With rev-vdW-DF2, we obtain for the elementary step TaCl₃* + * → TaCl₂* + Cl* on Al₃Ta(110) with Al termination (remark: this method puts whole depositions too far uphill) a reaction energy (each species adsorbed separately) of 0.03 eV.
With transition-state theory on ωB97M(2)//PBE0-D3(BJ), we obtain for the gas-phase reaction MoCp2H2 + NH3 → MoCpH2(NH2) + CpH (remark: not checked against measurements; the saddle lies below the separated products; a ground state's spin is unsure; the barrier from the reactants' complex may be much higher) a log10 of the rate per molecule in s⁻¹ under 100 Pa of the co-reactant (200 °C) of -21.9, a log10 of the rate per molecule in s⁻¹ under 100 Pa of the co-reactant (300 °C) of -17.6 and a log10 of the rate per molecule in s⁻¹ under 100 Pa of the co-reactant (400 °C) of -14.6.
With HSE06 ΔSCF on r²SCAN+rVV10 geometries, we obtain for an N atom (in C8H19MoN2O; bonded to C and Mo) of the adsorbed product of the step O-Mo(NtBu)2(NMe2)* + H2O → O-Mo(NtBu)2(OH)* + HNMe2 (earlier: Mo(NtBu)2(NMe2)2 binds at O-H and loses NMe2 as HNMe2) on SiO₂(101) (α-cristobalite, single SiOH: 4.9 nm⁻²) (θ = 0.61 nm⁻²) (remark: its lab check passed, but had no case like this; the product may have lower forms) a core-level N 1s binding energy (from the vacuum level of the adsorbate-free surface, calibrated to one measured line) of 403.63 eV.
With transition-state theory on rev-vdW-DF2//r²SCAN+rVV10, we obtain for the reaction Hf(NEtMe)4 → C12H31HfN4* + H* (by C-H scission; Hf(NEtMe)4 = tetrakis(ethylmethylamido)hafnium) at a full inhibitor layer of butylphosphonic acid (bound by BuPO3H2 → PC4H10O3* + ½ H2; 5.7 per nm²) on bare Ru(0001) (1.57 nm² cell, gas at 10 Pa) (remark: not checked against measurements; a structure isn't fully relaxed; a surface atom is drawn up, over an unknown barrier; from a constrained structure, not a true saddle; its electronic state is in doubt; the inhibitors move aside, over an unknown barrier; the reference layer relaxed to a lower form; with estimated vibrations) a log10 of the rate constant of the reaction from the adsorbed state in s⁻¹ (250 °C) of -76.4.